Computed values

| Formula | Symmetry | Case | Functional | Remark | Result |
|---|---|---|---|---|---|
| strontium nitride chloride (Sr$_{2}$NCl) | R$\bar{3}$m | oxygen incorporated on the nitrogen sublattice, 25% O | DFT-PBE | - | lattice parameter along the a axis 3.894 angstrom; cell length c 21.09 angstrom; average distance from the impurity site to the 6 nearest atoms 2.654 angstrom; relative variation of the volume per atom -2.140 % |
| gallium arsenide (GaAs) | - | neutral gallium vacancy, 32-atom cell, Ga-rich | PBE+D3(BJ) | doubtful: it includes the strain energy of another functional's geometry | E$_{form}$ 3.36 eV |